Computed values

## GaAg<sub>3</sub> in P-6m2, No. 187
DFT (LDA) results
remark: doubtful
mean Fermi velocity: 11.14 10⁵ m/s

## ordered ZrS₀.₅Se₀.₅Te in P3m1, trigonal
r²SCAN+D3(BJ) results
lowest optical phonon at the zone centre (negative if imaginary): 23.87 cm⁻¹

## ZrCu2Ge2 in I4/mmm
hybrid DFT (HSE06) results
remark: without LO-TO splitting
highest zone-center phonon: 312 cm-1

## TaHfMo<sub>2</sub>P<sub>4</sub> in Pmm2, No. 25
hybrid DFT (HSE06) results
calculated band gap: 0.00 eV

## K<sub>2</sub>HfWO<sub>6</sub> in Fm-3m, No. 225
DFT (LDA) results
formation energy: -2.93 eV/atom

## MgZn<sub>2</sub>SSe<sub>2</sub> in I-4m2, No. 119
PBEsol+D3 results
hole mass (harmonic mean over directions): 0.335 m_e

## K<sub>3</sub>Ta<sub>2</sub>SbO<sub>9</sub> in P-3m1, No. 164
MVS results
electron effective mass: 0.89 m_e

## Ta<sub>2</sub>Nb in I4/mmm, No. 139
DFT (PBEsol) results
volume: 17.6 Å³/atom